Calculated properties

Crystal & Symmetry & System & Theory & Result \\
\hline
Ta2PSbS2 & Cm & +2.25% shear strain between [010] and [100] & PET-OMAD-S (machine-learned potential) & E$_{strain}$ 2.139 meV per atom; shear stress 1.576 GPa \\
CuAu-ordered AlGaN$_{2}$ & P$\bar{4}$m2, #115 & biaxial ε$_{∥}$ = -1%, (001) plane & PBEsol & E$_{strain}$ 1.880 meV per atom; mean in-plane normal stress in the tension-positive convention -2.756 GPa \\
hunchunite (Au$_{2}$Pb) & - & biaxial ε$_{∥}$ = +1%, (001) plane & EAM (force field) & E$_{strain}$ 1.166 meV per atom; mean in-plane normal stress in the tension-positive convention 0.876 GPa \\
dhcp Pd & - & biaxial ε$_{∥}$ = +2%, (0001) plane & GFN1-xTB (tight binding) & E$_{strain}$ 4.302 meV per atom; mean in-plane normal stress in the tension-positive convention 1.739 GPa \\
cubic NiCu$_{7}$ & Fm$\bar{3}$m, #225 & +2% (001) biaxial strain, out-of-plane dimension fixed & PET-OMat-S (machine-learned potential) & E$_{strain}$ 8.839 meV per atom; mean in-plane normal stress in the tension-positive convention 5.762 GPa \\
trigonal Na$_{3}$BrI$_{2}$ & P$\bar{3}$m1, #164 & biaxial ε$_{∥}$ = +3%, (0001) plane & PBEsol & E$_{strain}$ 4.653 meV per atom; mean in-plane normal stress in the tension-positive convention 0.792 GPa \\
Pt6PbSb & P4/mmm & +0.75% uniaxial strain along [110] & RPBE & E$_{strain}$ 0.321 meV per atom; stress along the uniaxial loading direction (positive for tension) 0.667 GPa \\
CuPt-ordered GaAlAs2 & R3m & +1.5% uniaxial strain along [0001] & PBE & E$_{strain}$ 1.955 meV per atom; stress along the uniaxial loading direction (positive for tension) 1.779 GPa \\
orthorhombic Mg$_{2}$CdO$_{3}$ & Immm, #71 & biaxial ε$_{∥}$ = +3%, (001) plane & PET-OMat-S+D3(BJ) (machine-learned potential) & E$_{strain}$ 17.26 meV per atom; mean in-plane normal stress in the tension-positive convention 8.294 GPa \\
Cd2HgS3 & I-4m2 & +1% biaxial strain in the (001) plane & PET-OMat-S+D3(BJ) (machine-learned potential) & E$_{strain}$ 0.666 meV per atom; mean in-plane normal stress in the tension-positive convention 0.411 GPa \\
Ga$_{4}$SeS$_{3}$ & - & 2D form, +1.6% in-plane uniaxial strain perpendicular to the shortest lattice vector & LDA & E$_{strain}$ 1.513 meV per atom; 2D uniaxial stress σ (positive in tension) 1.227 N/m \\
trigonal In$_{5}$GaN$_{6}$ & P3m1, #156 & biaxial ε$_{∥}$ = +3%, (0001) plane & PBEsol & E$_{strain}$ 19.84 meV per atom; mean in-plane normal stress in the tension-positive convention 6.988 GPa \\
ferroelectric LiTaO$_{3}$ & - & biaxial ε$_{∥}$ = +2.4%, (0001) plane & PBEsol & E$_{strain}$ 8.236 meV per atom; mean in-plane normal stress in the tension-positive convention 5.040 GPa \\
tetragonal NaZn$_{2}$Ge$_{2}$ & I4/mmm, #139 & uniaxial [001] strain of -2% & MACE-MPA-0 (machine-learned potential) & E$_{strain}$ 1.405 meV per atom; stress along the uniaxial loading direction (positive for tension) -1.125 GPa \\
rhombohedral Mg$_{4}$Zn$_{3}$O$_{7}$ & R$\bar{3}$m, #166 & +2.4% (0001) biaxial strain, out-of-plane dimension fixed & MACE-MPA-0 (machine-learned potential) & E$_{strain}$ 13.32 meV per atom; mean in-plane normal stress in the tension-positive convention 8.513 GPa \\
CuPt-ordered In$_{2}$PAs & - & uniaxial [0001] strain of +0.5% & r2SCAN & E$_{strain}$ 0.213 meV per atom; stress along the uniaxial loading direction (positive for tension) 0.513 GPa \\
tetragonal TiTaCo$_{6}$ & P4/mmm, #123 & +1.12% [110]/[001] shear strain & EAM (force field) & E$_{strain}$ 0.484 meV per atom; shear stress 1.110 GPa \\
27R-SiC & - & biaxial ε$_{∥}$ = +2%, (0001) plane & PET-MAD-S 1.6 (machine-learned potential) & E$_{strain}$ 13.69 meV per atom; mean in-plane normal stress in the tension-positive convention 10.27 GPa \\
trigonal GaAl$_{2}$N$_{3}$ & P3m1, #156 & uniaxial [0001] strain of +3% & PBEsol & E$_{strain}$ 11.61 meV per atom; stress along the uniaxial loading direction (positive for tension) 11.58 GPa \\
W & - & biaxial ε$_{∥}$ = +2%, (001) plane & PET-OMat-S (machine-learned potential) & E$_{strain}$ 20.50 meV per atom; mean in-plane normal stress in the tension-positive convention 9.856 GPa \\
tetragonal BaCaHfTiO$_{6}$ & I$\bar{4}$, #82 & -4.5% (001) biaxial strain, out-of-plane dimension fixed & LDA & E$_{strain}$ 72.04 meV per atom; mean in-plane normal stress in the tension-positive convention -22.46 GPa \\
monoclinic YInAlN$_{3}$ & P2$_{1}$, #4 & +1.2% [100]/[010] shear strain & MACE-MPA-0 (machine-learned potential) & E$_{strain}$ 0.404 meV per atom; shear stress 0.742 GPa \\
tetragonal BaSrZr$_{2}$O$_{6}$ & P4/mmm, #123 & biaxial ε$_{∥}$ = +1%, (001) plane & PET-MAD-S 1.6 (machine-learned potential) & E$_{strain}$ 3.159 meV per atom; mean in-plane normal stress in the tension-positive convention 3.413 GPa \\
cinnabar-type HgSe & P3$_{2}$21, #154 & biaxial ε$_{∥}$ = +2.25%, (0001) plane & PET-MAD-S 1.6+D3(BJ) (machine-learned potential) & E$_{strain}$ 2.693 meV per atom; mean in-plane normal stress in the tension-positive convention 0.676 GPa \\